Simulation summary

Within r2SCAN+D4, (SF3)(AsF6) (P63) is found to have an average volume per atom of 15 Å3/atom.